DFT results

When Fe2As (P4/nmm) is calculated with PBE+D3, the heat of formation is -0.12 eV/atom.
We ran r2SCAN+D4 on Cs₂AgVS₄ (No. 70) and found that its heat of formation is -1.15 eV/atom.
When ZrS2 (P-3m1) is measured, the formation enthalpy is -577.4 kJ/mol (hexagonal, 298 K). When 1T-ZrS₂ is calculated with revTPSS (remark: it relaxed far from the starting structure), the heat of formation is -1.60 eV/atom.
When BiMn2O5 (Pbam) is calculated with revPBE+D3 (remark: D3 may have made this false), the heat of formation is -1.57 eV/atom.